Calculated properties

HfAuAgZn (F-43m) / HSE06 / bulk modulus B: 133 GPa
ordered Sc₀.₆In₀.₄N (C2/m) / PBEsol / bulk modulus B: 198 GPa
SrO (P6₃/mmc) / r2SCAN / bulk modulus B: 90 GPa; vs experiment: SrO (halite, Fm-3m): bulk modulus 91 GPa (298 K, isothermal)
Pb₃CdSTe₃ (R3m) / PBEsol / bulk modulus B: 51 GPa
NiAuIn (Imma) / MACE-MPA-0 (machine-learned potential) / bulk modulus B: 93 GPa
KCuS (P-6m2) / LDA / bulk modulus B: 55 GPa
RbKTe (P4/nmm) / PET-OMat-S (machine-learned potential) / bulk modulus B: 12 GPa
BaMgAsH (P3m1) / PET-OMat-S (machine-learned potential) / bulk modulus B: 36 GPa